intermetallic TiNiAl2 [P3m1, #156], gold at the nickel position, substitution level 1/9 / DFT (r2SCAN) / lattice constant a 2.806 Å / lattice constant c 8.568 Å / mean distance from the doped site to its 12 nearest neighbours 2.740 Å / change in volume per atom 1.406 %
ordered Sr0.5Ca0.5UO4 [P2/m, #10], neutral oxygen monovacancy (site 2 of 4), calculated in a cell of 24 atoms / optPBE-vdW / net spin moment of the cell 2 μB / largest spin moment on one atom 0.828 μB
intermetallic BaZnIn3(1 0 0) surface [I4mm, #107], t_film = 4.7 Å / PET-OMat-S (machine-learned potential) / surface energy 0.54 J/m²
B2 IrAl [Pm-3m], Sc substituting for Ir, 1 in 16 / DFT (r2SCAN) / substitution energy 1.99 eV
Au5Zn4Ge [P4/mmm] / DFT (PBEsol) / formation energy -0.15 eV per atom
cobalt platinum nickel silicide (CoPt2Ni2Si4), (11-20)-oriented slab, thickness: approx. 8 Å / DFT (r2SCAN) / density of states within about 0.2 eV of the Fermi level 0.595 states/eV per atom
gadolinium platinum germanide (GdPt2Ge2) [P4/nmm, #129], (1 0 0) surface, t_film = 6.4 Å / hybrid DFT (HSE06) / work function 4.25 eV
zirconium gallium nitride (Zr2GaN) [R3m, #160], (11-20) surface, t_film = 6.4 Å / hybrid DFT (HSE06) / work function 3.04 eV